Zr<sub>4</sub>RuCu (Cmmm, #65), +1% biaxial strain in (100), no Poisson relaxation
functional: DFT-r2SCAN
lowest zone-center optical phonon frequency (negative if imaginary): 93.93 cm-1

magnesium monoxide (P3m1, #156)
functional: DFT-PBEsol
lowest zone-center optical phonon frequency (negative if imaginary): 93.80 cm-1

BiSeO (I4/mmm, #139)
functional: DFT-r2SCAN
lowest zone-center optical phonon frequency (negative if imaginary): 48.97 cm-1

MgAl<sub>2</sub>GeN<sub>4</sub> (I-42m, #121)
functional: N12
lowest zone-center optical phonon frequency (negative if imaginary): 293.2 cm-1
direction-averaged optical dielectric constant: 4.673
long-wavelength index of refraction (isotropic average): 2.162
double refraction (n<sub>e</sub> − n<sub>o</sub>): 0.050

Cu<sub>2</sub>CdSnSe<sub>3</sub>Te (Cm, #8), biaxially strained by -1.5% in the (010) plane
functional: PET-OMAD-S+D3(BJ) (machine-learned potential)
lowest zone-center optical phonon frequency (negative if imaginary): 35.31 cm-1

Y<sub>4</sub>MgZn (P4/mmm, #123)
functional: DFT-HSE06
lowest zone-center optical phonon frequency (negative if imaginary): 67.03 cm-1

Mg<sub>3</sub>Hg<sub>2</sub>Se<sub>5</sub> (R3m, #160), same cell size and shape as Cd<sub>3</sub>Hg<sub>2</sub>Se<sub>5</sub>
functional: DFT-PBEsol
lowest zone-center optical phonon frequency (negative if imaginary): 18.96 cm-1

CdZn3TeSSe2 (Amm2)
functional: DFT-PBEsol
lowest zone-center optical phonon frequency (negative if imaginary): 25.21 cm-1